Simulation summary

1. SnGe₂Si₇ (No. 1), v_Si[0] (site 2 of 7), 30-atom cell: r²SCAN mean outward NN displacement Δr around the defect -0.599 Å, displacement d_max of the most displaced host atom 2.331 Å
2. BaThP₂O₈ (No. 15), v_P[0], 48-atom cell: HSE mean outward NN displacement Δr around the defect -0.265 Å, displacement d_max of the most displaced host atom 1.199 Å
3. indium gallium aluminum antimonide (InGa₂AlSb₄) (No. 121), v_Sb[0], 32-atom cell: r²SCAN mean outward NN displacement Δr around the defect -0.250 Å, displacement d_max of the most displaced host atom 1.131 Å
4. tungsten boride (W₃B) (No. 63), v_B[0], 24-atom cell: r²SCAN mean outward NN displacement Δr around the defect -0.012 Å, displacement d_max of the most displaced host atom 0.054 Å
5. lithium copper manganese selenide (LiCu₃MnSe₄) (No. 215), v_Mn[0], 36-atom cell: GGA-PBEsol mean outward NN displacement Δr around the defect -0.024 Å, displacement d_max of the most displaced host atom 0.080 Å
6. thallium mercury selenide (Tl₂Hg₃Se₄) (No. 15), v_Tl[0], 36-atom cell: r²SCAN mean outward NN displacement Δr around the defect 0.061 Å, displacement d_max of the most displaced host atom 0.219 Å
7. barium scandium tantalum oxide (Ba₃Sc₂TaO₉) (No. 164), v_Sc[0], 30-atom cell: r²SCAN mean outward NN displacement Δr around the defect 0.126 Å, displacement d_max of the most displaced host atom 0.211 Å
8. W₃SnS₇Se (No. 156), v_W[0] (site 2 of 3), 36-atom cell: r2SCAN+rVV10 mean outward NN displacement Δr around the defect 0.071 Å, displacement d_max of the most displaced host atom 0.324 Å
9. sodium silver hafnium sulfide (NaAg₃HfS₄) (No. 215), v_Ag[0], 36-atom cell: r²SCAN mean outward NN displacement Δr around the defect -0.015 Å, displacement d_max of the most displaced host atom 0.093 Å
10. Ag7Al (C2/m), neutral Ag vacancy (next to 10 Ag and 2 Al), 32-atom cell: r²SCAN mean outward NN displacement Δr around the defect -0.044 Å, displacement d_max of the most displaced host atom 0.114 Å
11. Cd₂SSe (No. 2), v_S[0] (site 1 of 2), 36-atom cell: r²SCAN mean outward NN displacement Δr around the defect 0.157 Å, displacement d_max of the most displaced host atom 0.200 Å
12. intermetallic SrYGa (No. 129), Y_Ga[0], 24-atom cell: r²SCAN mean outward NN displacement Δr around the defect 0.120 Å, displacement d_max of the most displaced host atom 0.370 Å
13. barium titanium oxide (Ba₃Ti₂O₆) (No. 139), v_Ti[0], 44-atom cell: r²SCAN mean outward NN displacement Δr around the defect 0.281 Å, displacement d_max of the most displaced host atom 0.401 Å
14. barium magnesium copper arsenide (BaMgCuAs₂) (No. 119), v_Ba[0], 25-atom cell: r²SCAN mean outward NN displacement Δr around the defect 0.000 Å, displacement d_max of the most displaced host atom 0.147 Å
15. intermetallic Y₂VIr₃ (No. 166), Va_V[0], 24-atom cell: r²SCAN mean outward NN displacement Δr around the defect 0.033 Å, displacement d_max of the most displaced host atom 0.095 Å
16. Y₈As₄PSe₃ (No. 166), As_Se[0], 32-atom cell: r²SCAN mean outward NN displacement Δr around the defect -0.051 Å, displacement d_max of the most displaced host atom 0.056 Å